Simulation summary

Compound, Space group, Case, Theory, Result
MoRh5Pt2, Pbam, -, r2SCAN meta-GGA, plasma frequency ω_p 4.38 eV; r.m.s. Fermi speed 3.13 ×10⁵ m/s; ρλ 9.07 ×10⁻¹⁶ Ω m²; smallest principal plasma frequency 3.89 eV; largest principal value of ω_p 4.93 eV; resistivity–mean free path product along the best axis 7.39 ×10⁻¹⁶ Ω m²
RhCu5, C2/m, -, r2SCAN meta-GGA, "abs. cross section per particle volume (small sphere in water, 400–700 nm) 16 μm²/μm³; abs. cross section per particle volume (small sphere in water, 700–1350 nm) 3.9 μm²/μm³"
TiW, Pmmn, -, r2SCAN meta-GGA, Bader volume averaged over Ti sites 11.2 Å³; Bader volume averaged over W sites 21.2 Å³
Ti3InCN, P-3m1, -, r2SCAN meta-GGA, single-crystal elastic constant C11 348 GPa; single-crystal elastic constant C12 80.3 GPa; single-crystal elastic constant C13 91.8 GPa; single-crystal elastic constant C33 297 GPa; single-crystal elastic constant C44 112 GPa; single-crystal elastic constant C14 3.5 GPa
C13H13F2IN2, P-1, -, r2SCAN+rVV10 shifted to the HSE06 gap, direct absorption edge (α = 1 μm⁻¹) 4.44 eV; calculated absorption onset relative to the band gap 0.24 eV; direct absorption edge (α = 10 μm⁻¹) 4.59 eV; direct optical absorption coefficient α at λ = 589 nm 0.00 per μm; limiting efficiency of a 0.5-micrometre-thick solar cell based on the direct absorption spectrum 0.0 %
CaCoGeO4, Pnma, -, r2SCAN+U, cobalt site moment 2.64 Bohr magnetons
SrRh2Cu4, I4/mmm, -, r2SCAN meta-GGA, "abs. cross section per particle volume (small sphere in water, 400–700 nm) 17 μm²/μm³; abs. cross section per particle volume (small sphere in water, 700–1350 nm) 5.7 μm²/μm³"
CsCoSbCl6, P312, -, r2SCAN+U+rVV10, heat of formation -1.28 eV per atom
Sc4MnGa3, R-3m, -, r2SCAN meta-GGA, per-atom electron population of the occupied Sc(3d) states 1.9; normalized first moment of the occupied Sc 3d projected density of states about E_F -1.72 eV; per-atom electron population of the occupied Mn(3d) states 5.5; normalized first moment of the occupied Mn 3d projected density of states about E_F -3.23 eV; per-atom electron population of the occupied Ga(4s) states 1.3; normalized first moment of the occupied Ga 4s projected density of states about E_F -6.62 eV
Zn12In, I4/mmm, -, r2SCAN meta-GGA, plasma frequency ω_p 8.12 eV; r.m.s. Fermi speed 11.7 ×10⁵ m/s; ρλ 9.18 ×10⁻¹⁶ Ω m²; smallest principal plasma frequency 7.99 eV; largest principal value of ω_p 8.35 eV; resistivity–mean free path product along the best axis 9.08 ×10⁻¹⁶ Ω m²
CuNiF4, Pc, -, r2SCAN+U, electric field gradient V_zz at Cu 24.3 ×10²¹ V/m²; η of the EFG at Cu 0.74; unsigned quadrupole coupling constant (QCC) of Cu 129 MHz; highest-frequency Cu NQR line 70.3 MHz; electric field gradient V_zz at Ni -0.23 ×10²¹ V/m²; η of the EFG at Ni 0.72
LaNi5Ge2, Immm, -, r2SCAN meta-GGA, bulk resistivity times mean free path along the axis where the product is largest 21.3 ×10⁻¹⁶ Ω m²
CuMnNpS4, Imma, -, HSE06 hybrid DFT, calculated spin-resolved band gap (one channel) 2.18 eV
CuPd2Te4, C2/m, -, r2SCAN meta-GGA, volume per atom 23.1 Å³/atom
Sc5Ga2Sb, I4/mcm, 121Sb Mössbauer effect, r2SCAN meta-GGA, isomer shift (IS) at the Sb site relative to InSb 1.91 mm/s; e²qQ for Sb -1.15 mm/s; electric field gradient V_zz at Sb 2.62 ×10²¹ V/m²; η of the EFG at Sb 0.00
Ca7Tl3N2, Cmmm, -, r2SCAN meta-GGA, average interband contribution to Im(ε) in the 800–2500 nm range 7.8